compound, symmetry, functional, result, experimental value
lead manganite (PbMnO3), "R-3, no. 148", r²SCAN+U, net spin moment 0.00 μ_B/atom, -
K2Zr(BO3)2, "R-3m, no. 166", HSE06 hybrid DFT, theoretical VBM–CBM gap 5.31 eV, -
Sr2OI3, "C2/m, no. 12", r²SCAN+rVV10, net spin moment 0.00 μ_B/atom, -
YRe2SiC, "Cmcm, no. 63", DFT (PBE), density 10.62 g/cm³; energy relative to competing phases -23 meV atom⁻¹; cohesive energy per atom 6.92 eV atom⁻¹; DOS(EF) 0.46 per eV per atom, -
KLiCdS2, "I-4m2, no. 119", HSEsol, net spin moment 0.00 μ_B/atom, -
thorium monosulphide (ThS), "Fm-3m, no. 225", r2SCAN meta-GGA, density 9.36 g/cm³; energy relative to competing phases -126 meV atom⁻¹; cohesive energy per atom 6.49 eV atom⁻¹; DOS(EF) 0.63 per eV per atom, "density = 9.5 g/cm³, cohesive energy = 6.55 eV per atom (heat of atomization)"
sulfur tetrabromide (SBr4), "I-43m, no. 217", r²SCAN+rVV10, net spin moment 0.00 μ_B/atom, -
gallium orthotantalate (GaTaO4), "Cmmm, no. 65", mBJ, theoretical offset of the smallest direct gap above Eg from the modified Becke–Johnson (mBJ) potential 0.00 eV, -
EuHgSn, P63mc, r2SCAN meta-GGA, largest local moment 6.88 μ_B; volume magnetization μ0M 0.99 T; absolute value of the spin polarization at EF 65 %; energy gain of the FM state over the most stable alternative spin configuration 4 meV per magnetic atom, -
Hf3Pt4Sb4, "I-42m, no. 121", r2SCAN meta-GGA, ΔEf -0.96 eV atom⁻¹, -
CsMn4AsSe3, Amm2, r²SCAN+rVV10, density 4.23 g/cm³; energy relative to competing phases 35 meV atom⁻¹; cohesive energy per atom 3.77 eV atom⁻¹, -
FeAsSe, "P2_13, no. 198", r2SCAN meta-GGA, net spin moment 0.00 μ_B/atom, -